crystal	space group	functional	remark	result
AuGeP	C2	r2SCAN+SOC	The undoped crystal's own electrons and holes change the coefficient by 10 μV/K or more up to 10¹⁸ per cm³ at 600 K and up to 10¹⁹ at 900 K, and the second set's often at heavier doping and lower temperature too. Those values hang on the gap, and on giving electrons and holes the same relaxation time. r2SCAN usually makes a gap too narrow. HSE06 gives these bands a gap of 0.57 eV	Seebeck coeff. (intrinsic, 3rd most conductive direction, 300 K) 402 μV K⁻¹; Seebeck coeff. (intrinsic, 3rd most conductive direction, 600 K) 347 μV K⁻¹; Seebeck coeff. (intrinsic, 3rd most conductive direction, 900 K) 246 μV K⁻¹
cubic perovskite AgNbO3	-	r2SCAN+SOC	-	Seebeck coefficient S of the undoped material at 900 K -818 μV K⁻¹
tetragonal Ca5As3F	#140	r2SCAN+SOC	-	Sa (undoped, 600 K) 237 μV K⁻¹; Sa (undoped, 900 K) 162 μV K⁻¹; intrinsic Scc(600 K) -634 μV K⁻¹; intrinsic Scc(900 K) -508 μV K⁻¹
monoclinic InGeS3	#12	r2SCAN+SOC	The undoped crystal's own electrons and holes change the coefficient by 10 μV/K or more up to 10¹⁹ per cm³ at 900 K, and the second set's often at heavier doping and lower temperature too. Those values hang on the gap, and on giving electrons and holes the same relaxation time. r2SCAN usually makes a gap too narrow. HSE06 gives these bands a gap of 1.41 eV	Seebeck coefficient α (undoped, direction of maximum σ, T = 600 K) -609 μV K⁻¹; Seebeck coefficient α (undoped, direction of maximum σ, T = 900 K) -458 μV K⁻¹; intrinsic S at T = 600 K along the principal axis with the second-largest σ -235 μV K⁻¹; intrinsic S at T = 900 K along the principal axis with the second-largest σ -147 μV K⁻¹; Seebeck coeff. (intrinsic, 3rd most conductive direction, 600 K) -376 μV K⁻¹; Seebeck coeff. (intrinsic, 3rd most conductive direction, 900 K) -192 μV K⁻¹
BaSn3Te4	Cmmm	r2SCAN+SOC	The undoped crystal's own electrons and holes change the coefficient by 10 μV/K or more up to 10¹⁸ per cm³ at 600 K and up to 10¹⁹ at 900 K, and the second set's often at heavier doping and lower temperature too. Those values, of which some even have their sign reversed, hang on the gap, and on giving electrons and holes the same relaxation time. r2SCAN usually makes a gap too narrow. HSE06 gives these bands a gap of 0.41 eV	intrinsic Scc(300 K) 265 μV K⁻¹; intrinsic Scc(600 K) 136 μV K⁻¹; intrinsic Scc(900 K) 28 μV K⁻¹
monoclinic Ba2SiP2	#14	HSE06+SOC	-	Seebeck coefficient α (undoped, direction of maximum σ, T = 600 K) -359 μV K⁻¹; Seebeck coefficient α (undoped, direction of maximum σ, T = 900 K) -271 μV K⁻¹; intrinsic S at T = 600 K along the principal axis with the second-largest σ 111 μV K⁻¹; intrinsic S at T = 900 K along the principal axis with the second-largest σ -414 μV K⁻¹; Seebeck coeff. (intrinsic, 3rd most conductive direction, 600 K) -462 μV K⁻¹; Seebeck coeff. (intrinsic, 3rd most conductive direction, 900 K) 36 μV K⁻¹
triclinic ZnIn3AsTe4	#1	HSE06+SOC	-	Seebeck coefficient S of the undoped material at 600 K -630 μV K⁻¹; Seebeck coefficient S of the undoped material at 900 K -393 μV K⁻¹
BaAg2GeSe3S	P1	r2SCAN+SOC	The undoped crystal's own electrons and holes change the coefficient by 10 μV/K or more up to 10¹⁹ per cm³ at 900 K, and the second set's often at heavier doping and lower temperature too. Those values hang on the gap, and on giving electrons and holes the same relaxation time. r2SCAN usually makes a gap too narrow. HSE06 gives these bands a gap of 1.13 eV	Seebeck coefficient S of the undoped material at 300 K 38 μV K⁻¹; Seebeck coefficient S of the undoped material at 600 K -11 μV K⁻¹; Seebeck coefficient S of the undoped material at 900 K -13 μV K⁻¹
monoclinic Pb6S5	#12	HSE06+SOC	-	Seebeck coefficient S of the undoped material at 300 K -13 μV K⁻¹; Seebeck coefficient S of the undoped material at 600 K -15 μV K⁻¹; Seebeck coefficient S of the undoped material at 900 K -9 μV K⁻¹
orthorhombic HfTi2N4	#63	r2SCAN+SOC	The undoped crystal's own electrons and holes change the coefficient by 10 μV/K or more up to 10²¹ per cm³ at 300 K, up to 10²¹ at 600 K and up to 10²¹ at 900 K, and the second set's often at heavier doping and lower temperature too. Those values hang on the overlap, and on giving electrons and holes the same relaxation time. r2SCAN can close a real gap. HSE06 gives these bands no gap	Sa (undoped, 300 K) -23 μV K⁻¹; Sa (undoped, 600 K) -41 μV K⁻¹; Sa (undoped, 900 K) -50 μV K⁻¹; intrinsic b-axis thermopower at 300 K -2 μV K⁻¹; intrinsic b-axis thermopower at 600 K -1 μV K⁻¹; intrinsic b-axis thermopower at 900 K 7 μV K⁻¹
LiSbS2	C2/c	HSE06+SOC	-	Seebeck coefficient S of the undoped material at 600 K -38 μV K⁻¹; Seebeck coefficient S of the undoped material at 900 K -77 μV K⁻¹
tetragonal AuInSe2	#121	r2SCAN+SOC	-	Seebeck coefficient S of the undoped material at 900 K -474 μV K⁻¹